Computed values

Formula	Space group	System	Method	Remark	Result
surface-bound CH$_3$Cl on silicon-terminated NbSi$_2$(10$\bar{1}$2)	-	-	rev-vdW-DF2	this method missed its lab check on binding energies	harmonic free energy of adsorption at 10 Pa (200 °C) 0.70 eV; harmonic free energy of adsorption at 10 Pa (300 °C) 0.92 eV; harmonic free energy of adsorption at 10 Pa (400 °C) 1.13 eV
Y–Ce co-doped polar o-phase ZrO$_2$ (Pca2_1) with Y on 12.5% and Ce on 6.25% of cation sites, compensated by vacancies on 3.12% of O sites	-	zero external stress, one Zr$_{26}$Y$_4$Ce$_2$O$_{62}$ SQS supercell, one domain, index 1 for the long axis and 3 for the polar axis, pointing along P relative to fluorite	HSE06	not checked against measurements; the polar phase is strongly distorted	elastic constant C44 65 GPa; elastic constant C55 58 GPa; elastic constant C66 79 GPa
wurtzite GaN	P6$_3$mc	substitutional titanium on the gallium site, defects of charge +1 at 1×10²⁰ cm⁻³, no scattering by free electrons or holes, mean over crystal directions	PBEsol (partly with r2SCAN force constants) + T-matrix and Boltzmann transport	the same calculation in r2SCAN missed its lab check on dopants that give free carriers; the defect's scattering is probably a little low; from a small supercell, whose images affect the defect strongly	lattice thermal conductivity at 200 K 267 W/(m K); lattice thermal conductivity at 400 K 124 W/(m K); lattice thermal conductivity at 600 K 81.3 W/(m K)
otherwise Cl-covered Si(001)-2×1	-	reaction CH3* + H* → CH4(g) (recombinative desorption) at the two atoms of one dimer (Ge-CH3 and Ge-H), 2.36 nm² cell	r2SCAN+rVV10	its k-points omit Γ, so the gap may be too wide	highest occupied level of the slab (before the step, relative to vacuum) -6.21 eV; lowest unoccupied level of the slab (before the step, relative to vacuum) -4.36 eV; highest occupied level of the slab (after the step, with any gaseous product gone, relative to vacuum) -6.20 eV
CH$_3$CC on the (111) surface of rhodium	-	-	rev-vdW-DF2	this method missed its lab check	formation energy (against CH4(g) and H2(g)) 2.81 eV
clean amorphous InGaZnO$_4$ surface	-	C atom (bonded to 3 H and Ga; C-Ga 2.01 Å) of intact adsorbed GaMe3, coverage = 0.86/nm2	r2SCAN ΔSCF on r2SCAN+rVV10 geometries	its lab check passed, but had no case like this; one small patch, and a learned potential made the glass; at best metastable, as a reacted form is lower	core-level C 1s binding energy (from the vacuum level of the adsorbate-free surface, calibrated to one measured line) 289.28 eV
gas-phase dissociative ionization e⁻ + GaF3(thf) → GaF2(thf) + F⁺ + 2 e⁻	-	thf: tetrahydrofuran	PBE0-D3(BJ)//ωB97X-D3(BJ)	not checked against measurements	thermochemical threshold energy at 0 K 22.86 eV
clean Si(100)-p(2×2) surface with asymmetric dimers	-	surface Si atom (bonded to 3 Si, and to Sn of the adsorbate; 0.3 Å below the adsorbate-free surface's top heavy atom) beside reacted SnCl4 (split into Cl2Sn (on Si) and 2 × Cl (on Si)), coverage = 0.85/nm2	r2SCAN+rVV10	other products may be lower	shortest bond length Si-Si 2.35 Å; longest bond length Si-Si 2.40 Å; bond length Si-Sn (to the adsorbate) 2.70 Å
interstitial H in non-crystalline In-Zn oxide of metal ratio In:Zn = 1:3	-	153-atom supercell, sample 7	DD-PBE0 + transition-state theory with r2SCAN prefactors	a learned potential made the glass; the activation energy is too high, to judge by measurements	activation energy of the defect's diffusivity (charge +1, 100 to 400 °C) 1.32 eV; log10 of the diffusivity's Arrhenius prefactor in cm²/s (charge +1, 100 to 400 °C) -0.3
amorphous oxide with a metal composition of In:Ga:Zn = 1:1:4	-	O atom (bonded to 1 Ga and 3 Zn; 3.93 Å from the defect) at interstitial H (charge +1; as a hydroxyl; nearest metals In at 2.5 Å, Zn at 2.5 Å, Zn at 2.5 Å, Zn at 2.7 Å and In at 2.8 Å)	r2SCAN	such values missed their lab check; a learned potential made the glass; includes a lasting rearrangement of the glass	quadrupole coupling C_Q of ¹⁷O -2.56 MHz; field-gradient asymmetry η 0.49
single gas-phase pair of neutral He and Pb atoms	-	energies in the center-of-mass system, classical scattering by the repulsive branch of the lowest state identified	scalar-relativistic PBE0	not checked against measurements	momentum-transfer cross section (at 100 eV) 1.97 Å²; momentum-transfer cross section (at 300 eV) 1.01 Å²; momentum-transfer cross section (at 1000 eV) 0.429 Å²; momentum-transfer cross section (at 3000 eV) 0.170 Å²
(41$\bar{5}$4) twin boundary in hcp Ru	-	-	r2SCAN	not checked against measurements	work of separation 4.60 J/m²
isolated slab with 6 metal-atom layers built from bulk ferroelectric Pca21 HfO$_2$ in the (001) orientation	-	polar axis c, with 1 × (O²⁻ added on the positive face and O²⁻ taken off on the negative face) per 26 Å² cell, faces named by its polarization as cut	HSE06 on r2SCAN+rVV10 geometries	not checked against measurements; the film left that phase as it relaxed, and what it became depends on the search; the k-mesh can miss a band edge	ionisation energy (polarization's positive face) 8.14 eV; ionisation energy (polarization's negative face) 8.14 eV; electron affinity (polarization's positive face) 2.83 eV; electron affinity (polarization's negative face) 2.83 eV; calculated band gap (counting any surface states) 5.30 eV
(0001)-oriented β-Si$_3$N$_4$ with surface concentrations of 6.0 × 10¹⁴ NH$_2$/cm² and 6.0 × 10¹⁴ NH/cm²	-	surface N atom (bonded to H and Si, and to Hf of the adsorbate; accepting an H bond from N; 0.1 Å above the adsorbate-free surface's top heavy atom) beside the adsorbed product of the step N-Hf(NEtMe)3* + N2H4 → N-Hf(NEtMe)2(NHNH2)* + HNEtMe (earlier: Hf(NEtMe)4 binds at N-H and loses NEtMe as HNEtMe), coverage = 0.67/nm2	r2SCAN ΔSCF on r2SCAN+rVV10 geometries	its lab check passed, but had no case like this; the product may have lower forms	core-level N 1s binding energy (from the vacuum level of the adsorbate-free surface, calibrated to one measured line) 400.32 eV; core-level N 1s binding-energy shift (relative to the substrate's own line) -0.10 eV; initial-state part of the N 1s shift (relative to the substrate's own line) -0.16 eV; final-state (screening) part of the N 1s shift (relative to the substrate's own line) 0.06 eV
second intermediate in the aqueous cleavage of the Si-O bond of Si(OH)3-OSiH3 (a cluster model of SiO2) by water (helped by H2PO4⁻)	-	3 further explicit waters, etchant at 1 mol/L, associative path; at this point: adduct	B3LYP-D4/C-PCM	-	Si-O distance (bond to the leaving group) 1.775 Å
β-phase Ga$_2$O$_3$(010) surface after hydroxylation, with areal densities of 5.8 nm⁻² for terminal OH and 5.8 nm⁻² for bridging OH	-	reaction O-GaMe2* → O-Ga(CH2)* + CH4 (hydrogen transfer between ligands; following O-H* + GaMe3 → O-GaMe2* + CH4; the grafted Ga is bonded to one O and one OH of the surface), lateral cell area of 1.37 nm²	HSE06-D3(BJ)//r2SCAN+rVV10	not checked against measurements; other bonds change too	reaction energy (to the separated products) 0.26 eV; reaction energy (to the adsorbed products, before desorption) 0.13 eV; desorption energy of the gaseous product 0.13 eV
polar orthorhombic (Pca21) ZrO2 with Ge on 6.25% of the cation sites	-	(001) film at +1% biaxial strain, one quasi-random Zr30Ge2O64 cell, uniform polarization reversal with oxygen crossing the cation planes, through Pbcm	r2SCAN	the same calculation in r2SCAN+rVV10 missed its lab check; real films switch at far lower fields	intrinsic coercive field from the path's steepest slope (forward) 19.4 MV/cm; intrinsic coercive field from the path's steepest slope (backward) 19.5 MV/cm
amorphous indium-gallium oxide (1:5 In:Ga)	-	In atom (neighbours O at 2.08, 2.10, 2.11, 2.23, 2.24 and 2.33 Å; nearest metal Ga at 2.96 Å; 3.99 Å from the defect) at an O vacancy holding one H (charge 0; as H on metal; the missing O was bonded to 3 Ga; nearest metals Ga at 1.6 Å, Ga at 1.9 Å, Ga at 2.3 Å, Ga at 3.4 Å and Ga at 3.6 Å)	r2SCAN	not checked against measurements; a learned potential made the glass; this method's Ga and In couplings were 30 to 70% too small in two measured radicals; the isotropic part lacks core polarization; this form is never the stable one in HSE06	isotropic ¹¹⁵In hyperfine coupling 32.6 MHz; principal ¹¹⁵In hyperfine value (smallest in size) 32.1 MHz; principal ¹¹⁵In hyperfine value (middle in size) 32.4 MHz; principal ¹¹⁵In hyperfine value (largest in size) 33.1 MHz
α-cristobalite SiO$_2$(101) surface with 4.9 NH$_2$ groups per nm²	-	reaction N-H* + SiMe3(NMe2) → N-SiMe3* + HNMe2 (SiMe3(NMe2) = (dimethylamino)trimethylsilane), 1.63 nm² surface unit cell, gas-phase pressure of 10 Pa	transition-state theory on HSE06-D3(BJ)//r2SCAN+rVV10	not checked against measurements; the slab has a lower form; the surface is metastable, as it has a lower form	Arrhenius activation energy of desorption of the gaseous product (250 °C) 0.31 eV; log10 of the rate constant of desorption of the gaseous product in s⁻¹ (250 °C) 13.0
the gas-phase reaction Al(CH3CH(CH2)CH3)3 → Al(CH3CH(CH2)CH3)2(CH3CHCH2) + CH3	-	-	a collision-limit estimate on ωB97M(2)//PBE0-D3(BJ) with Lindemann falloff	not checked against measurements	log10 of an upper bound on the rate constant in s⁻¹ (300 °C, in 100 Pa of N2) -10.3
bare α-Al2O3(0001)	-	Ga atom (bonded to 3 C, and to O of the surface) of intact adsorbed GaEt3, coverage 0.73 per nm²	r2SCAN ΔSCF on r2SCAN+rVV10 geometries	its lab check passed, but had no case like this; its calibration, in a metal, may not carry over; at best metastable, as a reacted form is lower	core-level Ga 2p3/2 binding energy (from the vacuum level of the adsorbate-free surface, calibrated to one measured line) 1122.33 eV
atomic H adlayer on Co/Si-terminated CoSi$_2$(110)	-	lateral cell area: 1.21 nm²	RPBE//rev-vdW-DF2	not checked against measurements; lies above a mixture of thinner and denser layers in rev-vdW-DF2	mean formation energy per adsorbate (2.5 per nm², against H2(g)) -0.16 eV
CF$_3$CH$_2$CF$_3$⁺ → CF$_3$CH$_2$CF$_2$⁺ + F (gas phase)	-	parent molecule: 1,1,1,3,3,3-hexafluoropropane	ωB97M-V//ωB97X-D3(BJ)	not checked against measurements	dissociation energy at 0 K 0.93 eV
gaseous GaF⁺	-	doublet, cation of: gallium monofluoride	ωB97X-D3(BJ)	-	zero-point energy 0.045 eV; harmonic wavenumber 730 cm-1